Calculated properties

Compound	Space group	Functional	Mixing energy relative to CuI and AuI in the F-43m structure [meV atom⁻¹]
Cu$_3$AuI$_4$	P-43m, no. 215	rSCAN	6.249